Ba2FeRuO6 in C2/m / PBE+U / ΔHf -2.20 eV/atom
Ag1 Cu1 Li1 O2 in C2/m / r²SCAN / ΔHf -1.00 eV/atom
Co2S3 in Pbcn / GGA-PBE / total magnetic moment per atom 0.00 Bohr magnetons per atom
NaSc2InSe4 in C2/m / HSEsol / calculated smallest valence-to-conduction band separation at the same k-point 1.56 eV / ρ_calc 4.76 g/cm^3